Calculated properties

| compound | space group | system | theory | remark | result |
|---|---|---|---|---|---|
| perovskite (SrHfO$_{3}$)_8 containing 1 substitutional Si at Hf positions | - | R$\bar{3}$ symmetry, under stress-free conditions | PBEsol | not checked against measurements | lowest non-acoustic phonon frequency at the gamma point (40-atom cell, LO-TO splitting omitted) 56 cm^-1; highest Γ-point optical phonon frequency (40-atom cell, without LO-TO splitting) 843 cm^-1 |
| GaEt3 adsorbed on β-Si3N4(0001) with 6.0 F and 6.0 NH per nm² | - | 0.67 intact molecules per nm² | r²SCAN+rVV10 | - | Q$_{Bader}$(adsorbate), net 0.03 e; vacuum-level change caused by the adsorbate 0.04 eV |
| gas-phase reaction Al(CH3CH2CH2CH2)(CH3)2 → Al(C2H4)(CH3)2 + C2H5 | - | - | optB88-vdW//PBE0-D3(BJ) | not checked against measurements | 298 K enthalpy of reaction 288.7 kJ mol⁻¹ |
| clean TiN(100) surface | - | reaction SiMe3(NMe2) → SiMe3* + NMe2* (SiMe3(NMe2) = (dimethylamino)trimethylsilane), 1.16 nm² surface unit cell | optB88-vdW//r²SCAN+rVV10 | not checked against measurements | energy change of reaction from isolated reactants to adsorbed products -0.42 eV |
| amorphous Ga-Zn oxide (Ga:Zn = 2:1) | - | O atom (bonded to 2 Ga and 1 Zn; 2.85 Å from the defect) (the lower in coupling of 2 such) at an O vacancy holding two H (charge 0; as two H on metals; the missing O was bonded to 3 Ga; nearest metals Ga at 1.6 Å, Ga at 2.2 Å, Ga at 3.1 Å, Zn at 3.2 Å and Ga at 3.3 Å) | HSE06 on r²SCAN geometries | such values missed their lab check; a learned potential made the glass | nuclear quadrupole coupling constant C_Q of ¹⁷O 3.28 MHz |
| N occupying the oxygen site in amorphous 2:1:1 In-Ga-Zn oxide | - | oxygen site, original nearest neighbors: Zn 1.94 Å, In 2.12 Å, In 2.14 Å, In 2.19 Å | HISS | a learned potential made the glass; not checked against measurements, and a related check on crystals missed; a single hole may be bound too weakly; one site in one model | effective electron correlation energy (U) -0.65 eV |
| gaseous Co(dmae)3 | - | dmae: 2-dimethylaminoethoxo | ωB97M-V//PBE0-D3(BJ) | a ground state's spin is unsure | ground-state spin multiplicity, M = 2S + 1 3 |
| gas-phase dissociative electron attachment e⁻ + ZnMe(NC4H8) → Zn(NC4H8) + CH3⁻ | - | ligand: pyrrolidino | ωB97M-V//ωB97X-D3(BJ) | not checked against measurements | thermochemical threshold E$_{th}$(0 K) 3.21 eV |
| lutetium monosilicide | Cmcm, orthorhombic | Lu excess of 0.2 at.% | PBEsol + transition-state theory with r²SCAN vibrations | the same calculation in r2SCAN missed its lab check on diffusion in compounds; a lower path may exist | E$_{a}$(D$_{f}$.u., ∥ c, 300 °C) for net transport of whole formula units, non-tracer 2.22 eV; log10 of the mass-transport (not tracer) diffusion coefficient of whole formula units in cm²/s at 100 °C along the c axis -33.6; log10 of the mass-transport (not tracer) diffusion coefficient of whole formula units in cm²/s at 300 °C along the c axis -23.1; log10 of the mass-transport (not tracer) diffusion coefficient of whole formula units in cm²/s at 400 °C along the c axis -20.2 |
| gaseous SnHBr2 | - | name: dibromohydridotin | binary-encounter-Bethe (BEB) theory on Hartree-Fock orbitals with an ωB97M-V threshold | not checked against measurements | total EI cross section (10 eV) 0.152 Å²; total EI cross section (12 eV) 0.648 Å²; total EI cross section (15 eV) 2.81 Å²; total EI cross section (20 eV) 6.10 Å²; total EI cross section (30 eV) 9.84 Å²; total EI cross section (50 eV) 12.1 Å² |
| amorphous InZnO_x (In/Zn = 1/3) | - | Zn atom (bonded to 4 O; 2.85 Å from the defect) at an O vacancy holding two H (charge 0; as two H on metals; the missing O was bonded to 3 In and 1 Zn; nearest metals In at 2.1 Å, Zn at 2.1 Å, In at 2.2 Å, In at 2.6 Å and Zn at 2.9 Å) | HSE06 on r²SCAN geometries | such values missed their lab check; a learned potential made the glass; the sign means little, as η is near 1 | ⁶⁷Zn quadrupole coupling constant (C_Q) -20.7 MHz |
| porous low-k organosilicate glass (SiCOH) with two methyl groups per three Si atoms (simulated as Si$_{27}$C$_{18}$O$_{45}$H$_{54}$) | - | reaction Si-CH3 + NH3 → Si-NH2 + CH4 of one molecule with one Si-CH3 bond, scissile bond of 1.84 Å chosen to give a low-energy transition structure, attacked Si center bearing 3 O and 1 C, departing C bearing 3 H and 1 Si, angled 109°, 112° and 112° from that bond | r²SCAN+rVV10 | this method missed its lab check on reaction energies; the glass is a bond-switching model | energy change on reaction (starting from the free gas and the empty glass, by-product lost to the gas phase, negative if energetically favoured) -0.71 eV |
| chlorine-covered silicon (001) 2×1 surface | - | reaction P(SiH3)3(g) + Cl* → P(SiH3)2* + SiH3Cl(g) (exchange with a surface group; the two bonds swap partners) at a surface Ge atom next to Ge, surface cell area 2.36 nm² | HSE06-D3(BJ)//r²SCAN+rVV10 | not checked against measurements | transition-state energy relative to the adsorbed state 0.79 eV; E$_{TS}$ relative to separated reactants 0.35 eV; reverse activation energy from the adsorbed products 0.57 eV |
| encounter complex in the gas-phase protolytic reaction of MoOCl$_{4}$ with HCOOH yielding MoO(HCOO)Cl$_{3}$ and HCl | - | spin multiplicity 1 | ωB97X-D3(BJ) | - | S$_{rel}$ (298 K, 1 bar, separated reactants as zero) -154.4 J/(mol K); total Hirshfeld charge of the reactant 1 fragment -0.09 e |
| clean Ru(0001) | - | reaction Ru(PhEt)(Et-chd) → Ru(PhEt)* + Et-chd* (Ru(PhEt)(Et-chd) = (1-ethyl-1,4-cyclohexadiene)(ethylbenzene)ruthenium) at a full inhibitor layer of butanal (bound by butanal → C4H7O* + ½ H2; 3.8 per nm²), cell footprint 1.57 nm², gas pressure set to 10 Pa | transition-state theory on rev-vdW-DF2//r²SCAN+rVV10 | not checked against measurements; a surface atom is drawn up, over an unknown barrier; from a constrained structure, not a true saddle; its electronic state is in doubt; the final products' energy is unknown; the inhibitors move aside, over an unknown barrier; with estimated vibrations | log10(net TOF / s⁻¹) at 150 °C, without competing reactions -57.2; log10(net TOF / s⁻¹) at 250 °C, without competing reactions -46.3; log10(net TOF / s⁻¹) at 350 °C, without competing reactions -38.9 |
| a-InGaZnO (In:Ga:Zn = 10:1:1) | - | O atom (bonded to 4 In; 3.49 Å from the defect) at interstitial H (charge -1; as a hydroxyl; nearest metals In at 2.6 Å, Ga at 2.7 Å, In at 2.7 Å, In at 3.1 Å and Zn at 3.2 Å) | r2SCAN | such values missed their lab check; a learned potential made the glass; metals trap two of the electrons, and in HSE06 such forms are almost never as stable as charge +1; includes a lasting rearrangement of the glass; the sign means little, as η is near 1 | nuclear quadrupole coupling constant C_Q of ¹⁷O -1.71 MHz; electric field gradient asymmetry parameter 0.97 |
| Re on W's site beside O on Se's site in free-standing monolayer 2H-WSe2 | - | - | dielectric-dependent range-separated hybrid r²SCAN | - | most positive stable charge state 1 e; lowest accessible stable charge state q -1 e |
| α-cristobalite SiO$_{2}$(101) with 4.9 Q³ silanols/nm² | - | O atom (in C6H20HfN3O3Zr; bonded to H, Hf and Zr) of the adsorbed product of the step Hf-O-H* + Zr(NMe2)4 → Hf-O-Zr(NMe2)3* + HNMe2 (earlier: HfCl4 binds at O-H and loses Cl as HCl, then H2O replaces the grafted group's Cl with OH, releasing HCl (three times)), at a coverage of 0.61/nm² | r²SCAN ΔSCF on r²SCAN+rVV10 geometries | its lab check passed, but had no case like this; the product may have lower forms | BE(O 1s) relative to E$_{vac}$ of the surface prior to adsorption (single-line experimental calibration) 537.72 eV; O 1s core-level shift with respect to the substrate line -0.25 eV; O 1s XPS shift due to initial-state effects, measured from the substrate's own peak -0.02 eV; final-state component of the O 1s CLS (referenced to the substrate line) -0.23 eV |
| ZrB12 | Fm-3m | r2SCAN structure | LAK | - | ρ₀ × λ, isotropic constant electron mean free path 13.2 ×10⁻¹⁶ Ω m² |
| amorphous In-Ga-Zn oxide (In:Ga:Zn = 1:1:4) | - | Zn atom (neighbours O at 1.86, 1.90 and 2.01 Å; nearest metal Zn at 2.76 Å; 1.89 Å from the defect) at an O vacancy (charge +1; the missing O was bonded to 1 In and 3 Zn; nearest metals Zn at 1.7 Å, Zn at 1.7 Å, Zn at 1.9 Å, In at 2.4 Å and Ga at 3.6 Å) | LAK on r²SCAN geometries | a learned potential made the glass; this form is never the stable one in HSE06 | integrated s spin density within the atom's PAW sphere 0.005 electrons; l = 1 projected spin population in the atom's PAW augmentation sphere 0.026 electrons; d contribution to the atomic spin moment inside the PAW sphere 0.030 electrons |
| inward diffusion of F at the Si-terminated TaSi2(10-12) surface | - | 1.0 F atoms/nm², from its most stable site up to 2.15 Å deep to that 2.15 to 4.3 Å deep | BEEF-vdW + harmonic transition-state theory on rescaled rev-vdW-DF2 geometries and vibrations | not checked against measurements; a host atom moved far off its site; the saddle leads to a state with a displaced host atom | lg(k/s⁻¹) at 200 °C -0.4; lg(k/s⁻¹) at 300 °C 1.9; lg(k/s⁻¹) at 400 °C 3.5 |
| the Σ35 (513)[11-2] symmetric tilt grain boundary in rock-salt MgO | - | - | r2SCAN | - | r$_{max}$ of interstitial sites (site centre to nearest nucleus) 2.25 Å |
| ZnO in the B4 (wurtzite) structure | - | (0001) film, equibiaxial strain -3% (tensile positive) | LDA | not checked against measurements | longitudinal wave velocity along the c axis at constant electric displacement 7.21 km s⁻¹ |
| isolated He⁰–Al⁰ atom pair | - | lowest-energy electronic solution found, vs. two non-interacting atoms | scalar-relativistic ωB97M-V | not checked against measurements | energy relative to the separated atoms at R = 0.25 Å 430.2 eV; energy relative to the separated atoms at R = 0.3 Å 302.1 eV; energy relative to the separated atoms at R = 0.35 Å 224.9 eV; energy relative to the separated atoms at R = 0.4 Å 174.0 eV; energy relative to the separated atoms at R = 0.45 Å 136.7 eV; energy relative to the separated atoms at R = 0.5 Å 107.6 eV |